Q: What does HSEsol give for a Cd atom occupying an Al lattice site ($\mathrm{Cd_{Al}}$) in Ga$_5$AlP$_6$ (space group No. 156) (1-in-4 replacement) (remark: doubtful)?
A: The net spin moment of the cell is 0.000 μB and the largest spin moment on one atom is 0.000 μB.

Q: What does PBE give for the (11$\bar{2}$0) surface plane of AgCuBr$_2$ (space group No. 160) (4.2-Å-thick slab)?
A: The electron affinity is 3.71 eV.

Q: What does LDA give for Mn$_3$Co$_3$AsP$_2$ (space group No. 189)?
A: The magnetic moment is 0.98 μB per atom.

Q: What does r²SCAN give for TiSnPtSe6 (space group Cm)?
A: The calculated band gap is 0.31 eV.

Q: What does PBE give for YSc$_2$In$_2$N$_5$ (space group No. 71)?
A: The calculated smallest direct gap is 1.229 eV.

Q: What does HSE06@PBE give for the (100) surface plane of perovskite barium zirconium trisulfide (3.5-Å-thick slab)?
A: The calculated smallest direct gap is 1.904 eV.
In the lab, bulk BaZrS3 (perovskite, Pnma) shows a band gap of 1.73 eV (direct, UV-Vis and photoluminescence).

Q: What does PBEsol give for the (110) surface plane of cubic zinc telluride (13.1-Å-thick slab) (remark: doubtful: it includes the strain energy of another functional's geometry)?
A: The surface energy is 0.34 J/m².
Experiment gives it a surface energy of 0.56 J/m² ((110) face, fracture energy, fracture experiments).

Task: estimate the LDA result for the (11-20) surface of Pb2SSe (space group R-3m) (4.3 Å film) (remark: doubtful: it includes the strain energy of another functional's geometry).
Answer: surface energy 0.35 J/m²

Q: What does LDA give for the (001) surface of LiNbO3 (space group C2/c) (19.6 Å film) (remark: doubtful: it includes the strain energy of another functional's geometry)?
A: The surface energy is 2.82 J/m².

Q: What does PBE give for the (010) surface plane of TiWAl$_6$ (space group No. 12) (5.7-Å-thick slab)?
A: The density of states within about 0.2 eV of the Fermi level is 0.595 states/eV per atom.

Q: What does PW91 give for the (111) surface of bcc Fe (space group Im-3m) (9.8 Å film)?
A: The magnetic moment is 2.57 μB per atom.

Q: What does PBE give for the (100) surface plane of orthorhombic nickel monosilicide (space group No. 62) (7.7-Å-thick slab)?
A: The work function is 4.83 eV.
In the lab, NiSi (Pnma) shows a work function of 4.84 eV (approximate value).